DFT results

[RPBE//rev-vdW-DF2] CH3OH adsorbed on Ir(211) precovered with 1.6 hfac per nm², 1.82 nm² cell, hfac: hexafluoroacetylacetonate (remark: the same calculation in rev-vdW-DF2 missed its lab check on clean surfaces; the clean surface's cell may differ in width): adsorption energy penalty vs. the clean surface (positive = weaker binding) = -0.49 eV
[r2SCAN] amorphous In-Ga-Zn oxide (In:Ga:Zn = 5:1:3), O atom (bonded to 2 In, 1 Ga and 1 Zn; 3.22 Å from the defect) at interstitial H (charge -1; as H on metal; nearest metals Zn at 1.7 Å, In at 2.0 Å, In at 3.0 Å, Zn at 3.1 Å and In at 3.5 Å) (remark: such values missed their lab check; a learned potential made the glass; usually not the lowest form at this charge): C_Q (e²qQ/h) of ¹⁷O = 2.03 MHz, quadrupole asymmetry parameter η = 0.66
[r2SCAN+rVV10] a (001) superlattice of perovskite SrTiO3 and SrHfO3, 1 and 1 cation planes in turn, stress-free, space group Pc (remark: not checked against measurements; its symmetry isn't settled): effective number of nearest neighbors around Ti = 5.5, largest titanium shift from the ideal position = 0.14 angstrom, average length of the bonds to hafnium = 2.062 angstrom, shortest Hf bond length = 2.045 angstrom, effective number of nearest neighbors around Hf = 6, largest hafnium shift from the ideal position = 0.03 angstrom
[CCSD(T)//ωB97X-D3(BJ)] gaseous TaBr4, name: tantalum tetrabromide (remark: not checked against measurements): vertical IP = 7.09 eV, ionization energy (adiabatic) = 6.88 eV, E(neutral) − E(anion) with both at the neutral equilibrium geometry = 1.80 eV, adiabatic electron affinity EA_ad = 2.11 eV, first VDE of the corresponding monoanion = 2.37 eV
[r2SCAN ΔSCF on r2SCAN+rVV10 geometries] amorphous Al2O3 surface at a coverage of 7.2 F atoms per nm², surface Al atom (bonded to F and 4 O, and to Cl of the adsorbate; 1.7 Å below the adsorbate-free surface's top heavy atom) beside intact adsorbed AlCl3, adsorbate coverage of 0.90 per nm² (remark: its lab check passed, but had no case like this; one small patch, and a learned potential made the glass; the surface is metastable, as it has a lower form; a bond of the surface opens): Al 2p3/2 core-level shift with respect to the substrate line = 0.64 eV, Al 2p3/2 core-level shift excluding final-state screening, relative to the same line of the substrate = 0.61 eV, Al 2p3/2 XPS shift due to final-state effects, measured from the substrate's own peak = 0.03 eV
[HSE06] a-GaZnO (Ga:Zn = 1:1), O vacancy (charge +1; the missing O was bonded to 2 Ga and 1 Zn; nearest metals Ga at 1.9 Å, Zn at 2.2 Å, Ga at 2.9 Å, Ga at 3.0 Å and Ga at 3.6 Å) (remark: not checked against measurements; a learned potential made the glass): excess energy over the mean of the next higher and next lower charge states (positive means never the ground state) = 1.09 eV
[r2SCAN ΔSCF on HSE06 geometries] HfO2 on Al2O3 (both amorphous), O atom (bonded to 2 Al at 1.73 to 2.11 Å and 1 Hf at 2.00 Å; 3.4 Å from the defect's centre; 0.5 Å into the amorphous Al2O3 from the interface) at interstitial H (charge +1; 1.9 Å into the amorphous Al2O3 from the interface) in a stack (remark: atoms' shifts narrowly missed their lab check; one small model of the interface): XPS binding-energy shift of O 1s from the same atom's defect-free value = 0.18 eV
[rev-vdW-DF2//r2SCAN+rVV10] amorphous SiO2 with 4.1 OH per 100 Å² of surface, reaction O-H* + HfCl4 → O-HfCl3* + HCl at a full inhibitor layer of pivalic acid (bound by tBuCOOH + OH* → C5H9O2* + H2O; 2.8 per nm²), slab cell with a surface area of 1.45 nm² (remark: not checked against measurements; one patch of a glass that a learned potential made; the slab has a lower form): transition-state energy referenced to the reactants at infinite separation = -0.24 eV, activation barrier from the adsorbed state = 0.56 eV, transition-state energy difference between the inhibited and uninhibited surfaces (inhibited − uninhibited, each at its best site) = 0.23 eV, energy of the adsorbed products relative to the separated reactants = -0.38 eV, reaction energy between isolated reactants and isolated products = -0.53 eV
[DD-PBE0] an interstitial O2 molecule in amorphous In-Ga-Zn oxide (In:Ga:Zn = 3:2:1), at a site beside a void where it rests at charge 0 as a triplet O2 molecule, with O bonded to In at 2.63 Å, and O bonded to no metal (remark: a learned potential made the glass; not checked against measurements, and a related check on crystals missed; one site in one model): effective U of the defect = 0.89 eV
[HSE06-D3//r2SCAN+rVV10] H2 adsorbed on a freestanding MoS2 monolayer with one S vacancy per 16 top-layer S sites, coverage 0.72 per nm², reacted: split into 2 × H (on Mo), 1 H-H bond opened (remark: not checked against measurements; other products may be lower): reactive chemisorption energy, gas-phase reference (negative = exothermic) = -0.54 eV
[r2SCAN on r2SCAN+rVV10 geometries] bare Rh(111), surface Rh atom (bonded to 9 Rh, and to F of the adsorbate; 0.1 Å above the adsorbate-free surface's top heavy atom; one of 3 alike) beside intact adsorbed TiF4, coverage 1.01 per nm²: atoms-in-molecules (AIM) charge on Rh in the ground state = 0.14 e, Bader charge on Rh in the core-hole state, including the charge of the hole = 0.01 e
[B2GP-PLYP-D3(BJ)//ωB97X-D3(BJ)] cleavage of the CO–F bond in gas-phase FCO (remark: not checked against measurements): D_0 = 1.51 eV
[rev-vdW-DF2//r2SCAN+rVV10] amorphous HfO2 with 6.7 OH per 100 Å² of surface, reaction O-H* + PCl3 → O-PCl2* + HCl, slab cell with a surface area of 1.19 nm² (remark: r2SCAN+rVV10 missed its lab check on barriers; one patch of a glass that a learned potential made; other bonds change too): activation barrier from the adsorbed state = 0.46 eV, transition-state energy referenced to the reactants at infinite separation = -0.22 eV
[B3LYP-D4/C-PCM] first intermediate in the aqueous oxidation of the Si-Si bond of Si(SiH3)3-SiH3 (a cluster model of silicon) by HO2⁻, 3 further explicit waters, etchant at 1 mol/L, multistep oxidation; at this point: with the bond whole: r(Si–Si_leaving) = 2.357 angstrom
[r2SCAN + transition-state theory with a kT/h prefactor] O vacancy near the interface of a-Al2O3 on In2O3(001) in the bixbyite (Ia-3) structure, 2.4 Å into the bixbyite In2O3 from interface 1, total charge +1, reaction: H in the O vacancy → the vacancy + H on a nearby anion (remark: one path at one site in one model; the products have a lower arrangement; not checked against measurements): log10 kr (s⁻¹, ZPE-corrected, T = 125 °C) = 6.3, log10 kr (s⁻¹, ZPE-corrected, T = 400 °C) = 9.2
[LAK on r2SCAN geometries] non-crystalline InGaZnO4, O atom (bonded to 1 In, 1 Ga and 1 Zn at 1.79 to 2.07 Å), sample 1, generated by quenching, no defect introduced (remark: such values missed their lab check; a learned potential made the glass): C_Q (e²qQ/h) of ¹⁷O = 4.84 MHz
[PBEsol on rescaled r2SCAN geometries (VASP)] BP (space group F-43m), Ge on B's site at the coherent twin boundary on (111), a rotation twin, charge +1, relative to its site in the bulk on the polar fault's lower-energy side (remark: not checked against measurements; uncertain by about 0.005 eV from the potential step across the fault): relative defect energy ΔE at a hexagonal (h) site 1.0 Å from the fault mid-plane towards the anion-polar face = -0.083 eV, E_seg (cubic stacking, 1.6 Å from the fault midplane toward the cation face) = 0.015 eV
[PBE0-D3(BJ) on r2SCAN+rVV10 geometries] amorphous SiBCN with 8% H (modelled as Si28B24N54C8H10), reaction B-N + H2O → B-OH + H-N of one molecule with one B-N bond, at one 1.51 Å bond picked as typical, with the attacked B bonded to 2 N and 1 C, and the leaving N to 1 B and 2 Si at angles of 124° and 140° to the bond (remark: not checked against measurements; the glass is a bond-switching model; this glass's gap and easiest reactions may be those of defects): pre-reactive complex energy relative to the separated reactants (free molecule and empty glass) = -0.50 eV
[HSE06 on r2SCAN geometries] SiC (space group P6_3mc), substitutional B on the C site at the C-core 90° Shockley partial in the basal plane, 4H polytype, Burgers vector 1/3⟨1-100⟩, line along ⟨11-20⟩, glide plane (0001), core structure: glide set, with the double-period reconstruction, one defect per 12.3 Å of line (remark: the same calculation in r2SCAN missed its lab check in Si): Eb to the dislocation (Eb > 0 attractive), EF − E_VBM = 0.49 eV = 2.62 eV, Eb to the dislocation (Eb > 0 attractive), EF − E_VBM = 2.91 eV = 1.28 eV
[DD-RSH-CAM] sphalerite ZnSe, Sb incorporated on the Zn sublattice: d_min(Sb–Se), q = +3 = 2.52 angstrom, magnitude of the Sb displacement from its lattice site for defect charge +3 = 0.04 angstrom, d_min(Sb–Se), q = +2 = 2.60 angstrom, magnitude of the Sb displacement from its lattice site for defect charge +2 = 0.03 angstrom, d_min(Sb–Se), q = +1 = 2.65 angstrom, magnitude of the Sb displacement from its lattice site for defect charge +1 = 0.33 angstrom
[dielectric-dependent r2SCAN hybrid on r2SCAN geometries] Ge (space group Fd-3m), 30° Shockley partial dislocation with an H interstitial, Burgers vector 1/6⟨112⟩, line along ⟨110⟩, glide plane (111), core structure: glide set, with its core atoms paired along the line, one defect per 16.1 Å of line (remark: the same calculation in r2SCAN missed its lab check in Si; an electronic state is unsure): Eb to the dislocation (Eb > 0 attractive), EF at midgap, q_core = -1, q_bulk = +1 = 0.68 eV
[PBEsol] single Cu adatom on W(110) with Ru in a quarter of its top layer (remark: the same calculation in r2SCAN+rVV10 missed its lab check on metal adatoms; the added element's arrangement is assumed): Ead, free-atom reference (negative for exothermic adsorption) = -3.876 eV
[HSE06] Ta3AlC2 (space group P63/mmc) (remark: not checked against measurements; this method found a gap on its coarse mesh, which may be false): SF, summed over both spins = 3.51 Å⁻², average carrier speed at the Fermi level = 5.70 ×10⁵ m/s, DOS at EF = 0.0515 states/(eV atom)
[r2SCAN+rVV10] antiparallel bilayer of CdI2-type ZnCl2 on H-MoTe2 sliding from AbA BaC to AbA CbA stacking, stacking listed bottom to top, anions in uppercase, layers strained to a common in-plane lattice constant (remark: not checked against measurements): unit cell length a = 3.533 angstrom, biaxial strain of the H-MoTe2 layer = -0.1 %, biaxial strain of the CdI2-type ZnCl2 layer = 0.17 %, change in electrostatic potential difference across the slab (vacuum above minus vacuum below) = 15.7 mV, switchable out-of-plane polarization P_2D (half the absolute change in dipole per area) = 0.069 pC/m, Eb per unit area between layers stacked AbA BaC = 15.44 meV/Å²
[PBE0-D3(BJ)] gaseous TaCl4Br: permanent dipole moment = 0.24 D, orbital energy of the HOMO = -8.76 eV, calculated HOMO–LUMO gap = 5.08 eV, ZPE = 16.0 kJ mol⁻¹, S° at T = 298 K = 418 J/(mol K), harmonic frequency of the mode with the highest IR intensity = 370 cm⁻¹
[LAK on r2SCAN geometries] amorphous indium gallium zinc oxide with an atomic ratio of In:Ga:Zn = 1:3:6, O atom (bonded to 1 In, 1 Ga and 1 Zn; 3.31 Å from the defect) at an O vacancy (charge 0; the missing O was bonded to 1 Ga and 3 Zn; nearest metals Ga at 1.6 Å, Zn at 1.6 Å, Zn at 1.9 Å, Zn at 2.5 Å and Zn at 3.3 Å) (remark: such values missed their lab check; a learned potential made the glass): C_Q (e²qQ/h) of ¹⁷O = 4.93 MHz
[transition-state theory on optB88-vdW//r2SCAN+rVV10] bare Ru(0001), reaction Hf(OiPr)4 → Hf(OiPr)3* + OiPr* (Hf(OiPr)4 = tetraisopropoxohafnium) at a full inhibitor layer of butanethiol (bound by BuSH → C4H9S* + ½ H2; 5.7 per nm²), less one molecule per cell,, 1.57 nm² cell, gas at 10 Pa (remark: not checked against measurements; from a constrained structure, not a true saddle; the final products' energy is unknown; with estimated vibrations): log10(r_net / s⁻¹) per site at 150 °C, competing reactions neglected = -38.1, log10(r_net / s⁻¹) per site at 250 °C, competing reactions neglected = -31.8, log10(r_net / s⁻¹) per site at 350 °C, competing reactions neglected = -27.5
[rev-vdW-DF2 with HSE06 band edges] B3 AlP, Mo incorporated on the Al sublattice, atoms exchanged with reservoirs of the pure elements (remark: not checked against measurements): defect formation energy at mid-gap = 3.04 eV, ground-state defect charge for EF − EV = Eg/2 = 1 e
[ωB97M-V//r2SCAN+rVV10] H-covered Si(001)-2×1 with rebonded SB steps, reaction GeH2(g) + H* → GeH3* (insertion in a surface bond) at a surface Si atom that is rebonded to a step, 4.73 nm² cell (remark: not checked against measurements): E_ads before reaction (negative = bound) = -0.88 eV, ΔE_rxn from the separated reactants to the product = -2.00 eV
[PBEsol + Boltzmann transport with electron-phonon scattering] Ba (space group Cmcm), cell edges ordered a < c < b (remark: the same calculation in r2SCAN missed its lab check on Hall coefficients for a constant mean free path; the structure isn't fully relaxed; the lattice has imaginary phonons at 295 K in one or more functionals; the phonons aren't converged): ordinary Hall effect (OHE) coefficient in a weak a-axis magnetic field at 295 K (negative for electrons) = 5.37 ×10⁻¹⁰ m³/C, ordinary Hall effect (OHE) coefficient in a weak b-axis magnetic field at 295 K (negative for electrons) = 5.35 ×10⁻¹⁰ m³/C, weak-field ordinary Hall constant at 295 K for a c-axis field (positive if hole-like) = 13.6 ×10⁻¹⁰ m³/C, ordinary ⟨RH⟩ (295 K, B → 0, orientation average) = 8.12 ×10⁻¹⁰ m³/C, phonon-limited Hall mobility at 295 K from direction-averaged transport coefficients = 13 cm²/Vs
[RPBE//r2SCAN+rVV10] bare (111)B face of InAs reconstructed with 2×2 periodicity, reaction H2S(g) → SH* + H* (dissociative adsorption) at two atoms of one trimer (bare As and bare As), lateral cell area of 1.92 nm² (remark: not checked against measurements; other bonds change too): ΔE_rxn from the separated reactants to the product = 1.33 eV
[ωB97M-V//ωB97X-D3(BJ)] gas-phase ion-pair formation e⁻ + Zn(SMe) → Zn⁺ + SMe⁻ + e⁻ (remark: not checked against measurements): reaction threshold energy from thermochemistry at 0 K = 8.54 eV